1. Ba2Rh2Si3Ge3 (C2): PBEsol volume per atom 19.7 Å³ per atom
2. AuZnGe (F$\bar{4}$3m, no. 216): r2SCAN+SOC volume per atom 18.6 Å³ per atom
3. Sn$_2$TaSb$_3$O$_{12}$ (P1, no. 1): MACE-MPA-0 (machine-learned potential) volume per atom 13.6 Å³ per atom
4. Sr2MgSb2 (Cmc21), -0.8% uniaxial strain along [001]: PET-MAD-S 1.6 (machine-learned potential) volume per atom 34.0 Å³ per atom
5. ScGaN$_2$ (R$\bar{3}$m, no. 166), uniaxial [0001] strain of -1%: PBEsol volume per atom 10.2 Å³ per atom
6. VRuGa (I4mm): r²SCAN volume per atom 13.5 Å³ per atom
7. NbRh$_2$Zn (P4/mmm, no. 123): optB86b-vdW volume per atom 14.7 Å³ per atom
8. SrPbCu$_4$O$_4$ (I$\bar{4}$m2, no. 119): r²SCAN volume per atom 14.8 Å³ per atom
9. PbHg$_4$SeTe$_4$ (R3m, no. 160): GAM volume per atom 40.3 Å³ per atom
10. GaSb-I, ε$_{biax}$ = +1% in the (001) plane: M06-SX volume per atom 28.9 Å³ per atom
11. B3GaP4 (P3m1): PBEsol volume per atom 13.4 Å³ per atom
12. AlAsSiS (P3m1): rev-vdW-DF2 volume per atom 22.8 Å³ per atom